Simulation summary

monoclinic Bi2SnIn6 in C2/m was studied in r2SCAN+rVV10, where its 5p-projected electron count per Sn site in the occupied bands equals 2.4, its DOS-weighted average of E − E_F over occupied Sn 5p states equals -2.77 eV, its 6s-projected electron count per Bi site in the occupied bands equals 1.7, its DOS-weighted average of E − E_F over occupied Bi 6s states equals -10.73 eV, its 6p-projected electron count per Bi site in the occupied bands equals 3.1 and its DOS-weighted average of E − E_F over occupied Bi 6p states equals -2.78 eV.
Within r2SCAN, tetragonal InZn3Au12 in P4/mmm is found to have a 5d-projected electron count per Au site in the occupied bands of 9.8, a DOS-weighted average of E − E_F over occupied Au 5d states of -4.80 eV, a 3d-projected electron count per Zn site in the occupied bands of 10, a DOS-weighted average of E − E_F over occupied Zn 3d states of -7.87 eV, a 5s-projected electron count per In site in the occupied bands of 1.4 and a DOS-weighted average of E − E_F over occupied In 5s states of -6.25 eV.
Within r2SCAN, LaZn10Al2 in Fmmm is found to have a 5d-projected electron count per La site in the occupied bands of 3.3, a DOS-weighted average of E − E_F over occupied La 5d states of -2.43 eV, a 4f-projected electron count per La site in the occupied bands of 0.2, a DOS-weighted average of E − E_F over occupied La 4f states of -1.71 eV, a 3d-projected electron count per Zn site in the occupied bands of 10 and a DOS-weighted average of E − E_F over occupied Zn 3d states of -7.88 eV.
Within r2SCAN, orthorhombic Al6Pd5Rh in Cmmm is found to have a 4d-projected electron count per Rh site in the occupied bands of 8.6, a DOS-weighted average of E − E_F over occupied Rh 4d states of -3.08 eV, a 4d-projected electron count per Pd site in the occupied bands of 9.4, a DOS-weighted average of E − E_F over occupied Pd 4d states of -4.17 eV, a 3p-projected electron count per Al site in the occupied bands of 2.1 and a DOS-weighted average of E − E_F over occupied Al 3p states of -4.41 eV.
Within r2SCAN, orthorhombic In9Ni4Tb11 in Cmmm is found to have a 5d-projected electron count per Tb site in the occupied bands of 2.2, a DOS-weighted average of E − E_F over occupied Tb 5d states of -2.06 eV, a 3d-projected electron count per Ni site in the occupied bands of 8.9, a DOS-weighted average of E − E_F over occupied Ni 3d states of -1.94 eV, a 5s-projected electron count per In site in the occupied bands of 1.1 and a DOS-weighted average of E − E_F over occupied In 5s states of -5.89 eV.
Within r2SCAN, orthorhombic ZnRh5Zr6 in Immm is found to have a 4d-projected electron count per Zr site in the occupied bands of 3.0, a DOS-weighted average of E − E_F over occupied Zr 4d states of -2.64 eV, a 4d-projected electron count per Rh site in the occupied bands of 8.3, a DOS-weighted average of E − E_F over occupied Rh 4d states of -3.12 eV, a 3d-projected electron count per Zn site in the occupied bands of 9.9 and a DOS-weighted average of E − E_F over occupied Zn 3d states of -7.46 eV.
Within r2SCAN, hexagonal SnAuCu6 in P-6m2 is found to have a 3d-projected electron count per Cu site in the occupied bands of 9.8, a DOS-weighted average of E − E_F over occupied Cu 3d states of -3.12 eV, a 5d-projected electron count per Au site in the occupied bands of 9.7, a DOS-weighted average of E − E_F over occupied Au 5d states of -5.06 eV, a 5s-projected electron count per Sn site in the occupied bands of 1.5 and a DOS-weighted average of E − E_F over occupied Sn 5s states of -8.21 eV.
CaLaFeO4 in I4mm was studied in r2SCAN+U, where its 5d-projected electron count per La site in the occupied bands equals 1.2, its occupied La 5d band center relative to the valence band maximum equals -2.93 eV, its 4f-projected electron count per La site in the occupied bands equals 0.2, its occupied La 4f band center relative to the valence band maximum equals -2.13 eV, its 3d-projected electron count per Fe site in the occupied bands equals 5.7 and its occupied Fe 3d band center relative to the valence band maximum equals -5.52 eV.
Within r2SCAN, monoclinic La5As2O10Br in C2/m is found to have a 4p-projected electron count per As site in the occupied bands of 1.8, an occupied As 4p band center relative to the valence band maximum of -3.71 eV, a 2p-projected electron count per O site in the occupied bands of 4.8, an occupied O 2p band center relative to the valence band maximum of -2.27 eV, a 4p-projected electron count per Br site in the occupied bands of 5.4 and an occupied Br 4p band center relative to the valence band maximum of -2.02 eV.
Within r2SCAN, monoclinic AlInLa2O6 in P2_1/c is found to have a 5p-projected electron count per In site in the occupied bands of 0.7, an occupied In 5p band center relative to the valence band maximum of -3.05 eV, a 3p-projected electron count per Al site in the occupied bands of 0.6, an occupied Al 3p band center relative to the valence band maximum of -3.19 eV, a 2p-projected electron count per O site in the occupied bands of 4.9 and an occupied O 2p band center relative to the valence band maximum of -1.73 eV.
monoclinic VNb2S4 in C2/m was studied in r2SCAN, where its 4d-projected electron count per Nb site in the occupied bands equals 4.1, its DOS-weighted average of E − E_F over occupied Nb 4d states equals -3.16 eV, its 3d-projected electron count per V site in the occupied bands equals 3.7, its DOS-weighted average of E − E_F over occupied V 3d states equals -2.14 eV, its 3p-projected electron count per S site in the occupied bands equals 4.5 and its DOS-weighted average of E − E_F over occupied S 3p states equals -4.36 eV.
La2MgAl3 in R-3m was studied in r2SCAN, where its 5d-projected electron count per La site in the occupied bands equals 2.5, its DOS-weighted average of E − E_F over occupied La 5d states equals -1.87 eV, its 4f-projected electron count per La site in the occupied bands equals 0.1, its DOS-weighted average of E − E_F over occupied La 4f states equals -1.24 eV, its 3p-projected electron count per Al site in the occupied bands equals 2.3 and its DOS-weighted average of E − E_F over occupied Al 3p states equals -2.42 eV.